{"compound": "c-boron arsenide", "system": "interstitial phosphorus diffusion, path: the lowest for long-range travel, charge -1", "method": "HSE06", "remark": "not checked against measurements", "migration barrier [eV]": 1.74, "migration volume (positive if pressure raises the barrier) [Å^3]": 1.6, "minimum ∂Em/∂ε_biax over orientations, (001) plane, tensile strain positive [meV/%]": -32, "maximum ∂Em/∂ε_biax over orientations, (001) plane, tensile strain positive [meV/%]": -17, "min. dE_m/dε over orientations (uniaxial stress ∥ [110], tensile ε > 0) [meV/%]": -154, "max. dE_m/dε over orientations (uniaxial stress ∥ [110], tensile ε > 0) [meV/%]": 123}
{"compound": "fcc iridium", "system": "vacancy-assisted diffusion of substitutional molybdenum on iridium sites, path: the lowest for long-range travel", "method": "RPBE", "migration barrier [eV]": 2.74}